Computed values

Crystal & Case & Theory & Remark & Result \\
\hline
(2×1)-reconstructed Si0.5Ge0.5(100) with each dimer atom capped by a single H & surface Ge atom (bonded to H and 3 Si; level with the surface's top heavy atom) & r2SCAN ΔSCF on r2SCAN+rVV10 geometries & one random arrangement of the alloy; a 3p hole stands in for the 3d one & Ge 3d5/2 core-electron binding energy (CEBE) relative to vacuum after calibration to a single measured line 33.86 eV; Ge 3d5/2 core-level shift with respect to the substrate line 0.22 eV; initial-state contribution to the Ge 3d5/2 core-level shift relative to the substrate peak -0.03 eV; final-state (screening) contribution to the Ge 3d5/2 binding energy shift from the substrate line 0.25 eV \\
bare (100)-oriented germanium surface with asymmetric dimers in a primitive (2×2) pattern & surface Ge atom (bonded to 3 Ge, and to C of the adsorbate; 0.4 Å below the adsorbate-free surface's top heavy atom) beside reacted AlMe2Cl (split into CH3AlCl (on Ge) and CH3 (on Ge)), θ = 0.78 nm⁻² & PBEsol ΔSCF on r2SCAN+rVV10 geometries & its lab check passed, but had no case like this; a 3p hole stands in for the 3d one; other products may be lower & Ge 3d5/2 XPS peak position on a binding-energy scale zeroed at the adsorbate-free surface's vacuum level and calibrated with one measured line 33.84 eV; Ge 3d5/2 core-level shift with respect to the substrate line 0.02 eV \\
bare Rh(111) & Ge atom (bonded to 3 Rh of the surface) of reacted GeCl4 (split into Ge (on Rh) and 4 × Cl (on Rh)), coverage 1.01 per nm² & RPBE ΔSCF on r2SCAN+rVV10 geometries & its lab check passed, but had no case like this; a 3p hole stands in for the 3d one; other products may be lower & binding energy of the Ge 3d5/2 photoemission line (zero at the Fermi level, calibrated using one measured line) 28.63 eV \\
gaseous germanium tetrabromide (GeBr4) & Ge atom (bonded to 4 Br), isolated gas-phase molecule & PBEsol ΔSCF on r2SCAN+rVV10 geometries & a 3p hole stands in for the 3d one & Ge 3d5/2 core-electron binding energy (CEBE) relative to vacuum after calibration to a single measured line 38.69 eV; germanium 3d5/2 core-electron binding energy shift (ΔCEBE) from Ge bonded to 4 H in gaseous GeH4 1.84 eV \\